Calculated properties

Task: estimate the r²SCAN-D4/SMD//B3LYP-D4 result for the wet-etch reaction in which liquid water breaks the Si-Si bond of silicon modeled as a Si(OH)$_{3}$-Si(SiH$_{3}$)$_{3}$ cluster (pure water, 3 explicit water molecules added, via the associative pathway) (remark: this method missed its lab check).
Answer: Gibbs free energy barrier at 25 °C (largest rise from the reactants or any preceding minimum) 59.6 kJ/mol and base-10 logarithm of the per-bond Eyring rate (s⁻¹) in neat water at 25 °C 2.3

Task: estimate the PBE0-D3(BJ)/SMD//B3LYP-D4 result for the aqueous cleavage of the Ge-O bond of Ge(OH)3-OSiH3 (a cluster model of SiGe's oxide) by F⁻ (1 further explicit water, etchant at 1 mol/L, associative path) (remark: this method missed its lab check; with so few waters the barrier may be far off).
Answer: Gibbs free energy barrier at 25 °C (largest rise from the reactants or any preceding minimum) 50.7 kJ/mol and log10 of the pseudo-first-order Eyring rate constant per bond in s⁻¹ at 25 °C and 1 mol/L etchant 3.9

Q: What does ωB97M-V/C-PCM//B3LYP-D4 give for Si–Sb bond rupture of SiF$_{3}$–SbH$_{2}$, a Si:Sb cluster model, by water-solvated OH⁻ (microsolvated by 3 extra waters, 1 mol/L etchant, associative route) (remark: this method missed its lab check)?
A: The Gibbs free energy barrier at 25 °C (largest rise from the reactants or any preceding minimum) is 44.3 kJ/mol and the log10 of the pseudo-first-order Eyring rate constant per bond in s⁻¹ at 25 °C and 1 mol/L etchant is 5.0.

Q: What does PBE0-D3(BJ)/SMD//B3LYP-D4 give for Si–N bond cleavage by H$_{3}$PO$_{4}$ at SiF$_{2}$-NH in the SiF$_{2}$NH(SiH$_{2}$NH)$_{3}$ ring (silicon nitride cluster model) in aqueous solution (microsolvated by 3 extra waters, 1 mol/L etchant, associative route) (remark: this method missed its lab check; ωB97M-V's Si-N barriers are far below those from measured etch rates)?
A: The Gibbs free energy barrier at 25 °C (largest rise from the reactants or any preceding minimum) is 47.3 kJ/mol and the log10 of the pseudo-first-order Eyring rate constant per bond in s⁻¹ at 25 °C and 1 mol/L etchant is 4.5.

Q: What does r²SCAN-D4/SMD//B3LYP-D4 give for Si-O bond breaking by H2O in the water-solvated SiH$_{2}$(GeH$_{3}$)-OH cluster model of SiGe (competing direct path, no adduct formed, not the lowest path found, 3 extra explicit waters, pure water) (remark: this method missed its lab check)?
A: The Gibbs free energy barrier at 25 °C (largest rise from the reactants or any preceding minimum) is 74.5 kJ/mol.

Task: estimate the LC-ωPBE-D3(BJ)/SMD//B3LYP-D4 result for the aqueous cleavage of the Si-O bond of Si(OH)3-OC2H5 (a cluster model of deposited SiO2) by water (helped by H3PO4) (microsolvated by 3 extra waters, 1 mol/L etchant, associative route) (remark: this method missed its lab check).
Answer: Gibbs free energy barrier at 25 °C (largest rise from the reactants or any preceding minimum) 68.5 kJ/mol and log10 of the pseudo-first-order Eyring rate constant per bond in s⁻¹ at 25 °C and 1 mol/L etchant 0.8

Task: estimate the ωB97M-V/SMD//B3LYP-D4 result for the aqueous oxidation of the Si-Si bond of Si(SiH3)F2-SiH3 (a cluster model of silicon) by H2O2 (6 further explicit waters, etchant at 1 mol/L, multistep oxidation) (remark: this method missed its lab check).
Answer: Gibbs free energy barrier at 25 °C (largest rise from the reactants or any preceding minimum) 64.2 kJ/mol, log10 of the pseudo-first-order Eyring rate constant per bond in s⁻¹ at 25 °C and 1 mol/L etchant 1.5 and base-10 logarithm of the second-order rate constant per bond in L/(mol·s) from the Eyring equation at 25 °C and infinite dilution 1.5

Q: What does ωB97M-V/SMD//B3LYP-D4 give for the scission of the Si-N bond of Si(NH$_{2}$)$_{2}$(OH)-N(SiH$_{3}$)$_{2}$ (a Si3N4 model cluster) by H$_{2}$F$_{3}$⁻ in aqueous solution (microsolvated by 3 extra waters, 1 mol/L etchant, associative route) (remark: this method missed its lab check; probably overstates the barrier, as another protonated group would leave first; ωB97M-V's Si-N barriers are far below those from measured etch rates)?
A: The Gibbs free energy barrier at 25 °C (largest rise from the reactants or any preceding minimum) is 80.1 kJ/mol and the log10 of the pseudo-first-order Eyring rate constant per bond in s⁻¹ at 25 °C and 1 mol/L etchant is -1.2.

Q: What does DLPNO-CCSD(T)/CBS//B3LYP-D4 plus ωB97M-V/SMD solvation give for Si(OH)$_{3}$-OH + OH⁻ in water (Si-O bond cleavage) (microsolvated by 2 extra waters, 1 mol/L etchant, associative route) (remark: this method missed its lab check)?
A: The Gibbs free energy barrier at 25 °C (largest rise from the reactants or any preceding minimum) is 48.2 kJ/mol and the log10 of the pseudo-first-order Eyring rate constant per bond in s⁻¹ at 25 °C and 1 mol/L etchant is 4.3.

Q: What does ωB97M-V/C-PCM//B3LYP-D4 give for the aqueous reaction SiF$_{3}$-NHSi(NH$_{2}$)$_{3}$ + HF + H$_{3}$O⁺ (Si–N cleavage, silicon nitride cluster model) (1 M pre-complexed etchant, +3 explicit H2O, associative route) (remark: this method missed its lab check; ωB97M-V's Si-N barriers are far below those from measured etch rates)?
A: The Gibbs free energy barrier at 25 °C (largest rise from the reactants or any preceding minimum) is 45.1 kJ/mol and the log10 k (Eyring, per bond, k in s⁻¹, 25 °C, 1 M preassociated etchant) is 4.9.

Task: estimate the r²SCAN-D4/SMD//B3LYP-D4 result for the aqueous cleavage of the Si-O bond of Si(OH)2-O in the ring Si(OH)2O(SiH2O) (a cluster model of strained SiO2) by two HF (1 M pre-complexed etchant, +3 explicit H2O, associative route) (remark: this method missed its lab check).
Answer: Gibbs free energy barrier at 25 °C (largest rise from the reactants or any preceding minimum) 25.5 kJ/mol and log10 k (Eyring, per bond, k in s⁻¹, 25 °C, 1 M preassociated etchant) 8.3

Q: What does LC-ωPBE-D3(BJ)/SMD//B3LYP-D4 give for the aqueous cleavage of the Si-O bond of Si((CH2)3NH2)(OH)2-OSiH3 (a cluster model of a low-k film or a silane's monolayer) by acid hydrolysis with H3O⁺ (microsolvated by 3 extra waters, 1 mol/L etchant, associative route) (remark: this method missed its lab check)?
A: The Gibbs free energy barrier at 25 °C (largest rise from the reactants or any preceding minimum) is 89.7 kJ/mol and the log10 of the pseudo-first-order Eyring rate constant per bond in s⁻¹ at 25 °C and 1 mol/L etchant is -2.9.